Ga2AsSb [P3m1], +3% biaxial strain in the (0001) plane; PET-OMAD-S (machine-learned potential); energy relative to the unstrained cell: 16.34 meV/atom; mean in-plane stress, positive in tension: 3.263 GPa
Ge1 N8 Si2 Sn3 [Pm, #6]; SevenNet-0 (machine-learned potential); bulk modulus: 116 GPa
Br1 P1 Zn2, two-dimensional (2D) nanosheet, uniaxial strain of +0.75% parallel to the shortest primitive vector; PBEsol; mean distance to the nearest neighbour: 2.352 Å; height between the outermost atoms: 3.619 Å; shortest distance from P to its first shell of neighbours: 2.249 Å; longest distance from P to its first shell of neighbours: 2.292 Å; transverse strain in the plane: -0.347 %
Fe1 Mn1 Ni2 [Pmmm, #47], (001) biaxial strain, ε∥ = +2.4%, ε⊥ = 0; SevenNet-0 (machine-learned potential) (remark: not the ground state); energy relative to the unstrained cell: 11.69 meV/atom; mean in-plane stress, positive in tension: 6.380 GPa
O6 Ru1 Sr2 Zr1 [C2/m, #12], +1.5% [100] uniaxial strain; PBEsol; longest distance from Ru to its first shell of neighbours: 1.981 Å; mean transverse strain: -0.463 %
As1 Ga1 In1 Sb1 [R3m, #160]; PBEsol; lattice constant a: 4.313 Å; lattice constant c: 21.12 Å; density: 5.581 g/cm³; mean distance to the nearest neighbour: 2.547 Å
Al1 Ga1 N1 Sb1 [P3m1, #156]; PET-OMat-S (machine-learned potential); volume: 18.4 Å³ per atom
Cu1 H2 K1 O2 [Amm2, #38]; PBE; calculated band gap: 0.00 eV
Sn4S5Se3 [Cm], Cm order with 50% unlike pairs; r2SCAN+D3(BJ) (remark: doubtful: it includes the strain energy of another functional's geometry); energy relative to the Cm order with 33% unlike pairs: -4.953 meV/atom
Hf3 Mo3 Sn2 [R32, #155], (11-20) in-plane biaxial strain of -2.4%; PBEsol; volume: 17.9 Å³ per atom
Mo1 Se6 Te2 W3 [Pmm2, #25], -1% [001] uniaxial strain; PBE+D3(BJ); energy relative to the unstrained cell: 1.165 meV/atom; uniaxial stress, positive in tension: -1.731 GPa
Ag1 K1 O4 Y2 [C2/m, #12]; PBEsol; lattice constant a: 11.78 Å; lattice constant b: 3.428 Å; lattice constant c: 5.967 Å; density: 5.443 g/cm³; mean distance to the nearest neighbour: 2.350 Å; β of the conventional cell: 100.2 °